{"formula": "FeAl6 (001) deposited on Ag (110)", "xc": "r2SCAN+rVV10", "work of separation [J m-2]": 2.40, "shortest film–substrate distance [angstrom]": 2.51, "ΔΦ (FeAl6 relative to Ag) [eV]": -0.206}
{"formula": "LuRh2 (100) on a MgCN2 (01-12) substrate", "xc": "r2SCAN+rVV10 with HSE06 band edges", "remark": "this method failed a lab check: a barrier's change between two metals on one substrate", "Schottky barrier Φ_n [eV]": 2.44, "Schottky barrier Φ_p [eV]": 2.59}
{"formula": "monolayer HfSeS stacked on monolayer PdS2", "xc": "r2SCAN+rVV10", "binding energy per unit area [meV Å⁻²]": 14.4, "vertical distance between the layers [angstrom]": 3.20, "interface dipole [eV]": 0.0583}
{"formula": "AlInAs2 (001) [zincblende (100)]/Cu2WS4 (001)", "xc": "r2SCAN+rVV10 with HSE06 band edges", "E_v(AlInAs2) - E_v(Cu2WS4) [eV]": 1.38, "E_c(AlInAs2) - E_c(Cu2WS4) [eV]": 0.478}
{"formula": "Pm-3m FeNi3(111) on P-6m2 WC(11-20)", "xc": "r2SCAN+rVV10", "work of separation [J m-2]": 4.46, "shortest film–substrate distance [angstrom]": 1.94, "ΔΦ (FeNi3 relative to WC) [eV]": 0.323}
{"formula": "HoAuSn (110)/CuGaSe2 (110)", "xc": "r2SCAN+rVV10 with HSE06 band edges", "remark": "4f levels left out", "E_v(HoAuSn) - E_v(CuGaSe2) [eV]": 0.982, "E_c(HoAuSn) - E_c(CuGaSe2) [eV]": -0.342}
{"formula": "P6/mmm MgB2(10-11) on Im-3m V(100)", "xc": "r2SCAN+rVV10", "work of separation [J m-2]": 4.09, "shortest film–substrate distance [angstrom]": 2.10, "ΔΦ (MgB2 relative to V) [eV]": -0.260}
{"formula": "In0.6875Al0.25Ga0.0625As0.5P0.5/In0.4375Al0.5625As heterojunction grown on InP(001)", "xc": "HSE06+SOC", "E_c(In0.4375Al0.5625As) - E_c(In0.6875Al0.25Ga0.0625As0.5P0.5) [eV]": 0.193, "E_v(In0.6875Al0.25Ga0.0625As0.5P0.5) - E_v(In0.4375Al0.5625As) [eV]": -0.0232, "calculated bandgap of In0.6875Al0.25Ga0.0625As0.5P0.5 [eV]": 1.36, "calculated bandgap of In0.4375Al0.5625As [eV]": 1.53}
{"formula": "Immm RbO(011) on Pna21 ZnSiN2(100)", "xc": "r2SCAN+rVV10 with HSE06 band edges", "E_v(RbO) - E_v(ZnSiN2) [eV]": 2.26, "E_c(RbO) - E_c(ZnSiN2) [eV]": 0.875}
{"formula": "Sr3As4 (010)/ScAlN2 (100) [wurtzite (11-20)]", "xc": "r2SCAN+rVV10 with HSE06 band edges", "E_v(Sr3As4) - E_v(ScAlN2) [eV]": 2.29, "E_c(Sr3As4) - E_c(ScAlN2) [eV]": -0.794}
{"formula": "Fe2O3 (0001)/AlTaO4 (010)", "xc": "r2SCAN+rVV10 with HSE06 band edges", "E_v(Fe2O3) - E_v(AlTaO4) [eV]": 0.891, "E_c(Fe2O3) - E_c(AlTaO4) [eV]": -0.649}
{"formula": "Ag7Sn", "sg": "Fm-3m", "xc": "r2SCAN", "bulk elastic modulus [GPa]": 96}
{"formula": "RhF3 (0001)/CdAs2 (100)", "xc": "r2SCAN+rVV10 with HSE06 band edges", "E_v(RhF3) - E_v(CdAs2) [eV]": -1.58, "E_c(RhF3) - E_c(CdAs2) [eV]": 0.714}
{"formula": "Fm-3m Pt(111) on R-3m RbLaS2(0001)", "xc": "r2SCAN+rVV10 with HSE06 band edges", "remark": "this method failed a lab check: a barrier's change between two metals on one substrate", "Schottky barrier Φ_n [eV]": 3.08, "Schottky barrier Φ_p [eV]": 0.348}
{"formula": "Be3ZnTe4", "sg": "I-42m", "xc": "HSE06", "calculated smallest direct gap [eV]": 2.75}
{"formula": "Cmcm FeAl6(100) on Pa-3 RuTe2(110)", "xc": "r2SCAN+rVV10", "remark": "this method failed a lab check: work of separation", "work of separation [J m-2]": 1.81}